{"formula": "amorphous mixed oxide of indium, gallium and zinc in the atomic proportions 1:4:1", "case": "Ga atom (bonded to 4 O; 3.65 Å from the defect) at an O vacancy holding two H (charge 0; as two H on metals; the missing O was bonded to 3 Ga; nearest metals Ga at 2.1 Å, Ga at 2.3 Å, Ga at 2.9 Å, Zn at 3.0 Å and Ga at 3.2 Å)", "xc": "DFT-r2SCAN", "remark": "such values missed their lab check; a learned potential made the glass; includes a lasting rearrangement of the glass", "gallium-71 quadrupolar coupling C_Q [MHz]": -18.9, "electric-field-gradient (EFG) asymmetry η": 0.59}
{"formula": "monoclinic HfO2", "sg": "P21/c", "case": "Mg on Hf's site next to W on Hf's site, charge -2, spin 1, about C1 symmetry, nucleus: O with 1 Hf at 1.99 Å, 1 W at 2.00 Å and 1 Mg at 2.03 Å, 2.0 Å from the atom with the most spin", "xc": "DFT-HSE06", "smallest-magnitude principal value of the ¹⁷O hyperfine tensor [MHz]": 0.25, "¹⁷O HFC principal value A_ii (second largest in magnitude) [MHz]": 3.47, "largest-magnitude principal value of the ¹⁷O hyperfine tensor [MHz]": -5.36, "core-polarization contribution to the ¹⁷O isotropic hyperfine coupling constant [MHz]": 1.16}